Simulation summary

Task: estimate the r2SCAN result for Mg on Hf's site next to Ta on Hf's site in HfO2 in Pca21 (in its lowest form at each charge) (remark: not checked against measurements).
Answer: algebraically smallest eigenvalue of Pij, the elastic dipole tensor, in the -1 charge state with EF at the valence-band edge (positive if the crystal expands) -4.2 eV, intermediate principal value of the elastic dipole tensor (positive = expansive) for charge state -1, Fermi level at the VBM -2.2 eV and highest elastic dipole principal value for the defect with charge -1, Fermi level at the top of the valence band (expansion positive) -0.5 eV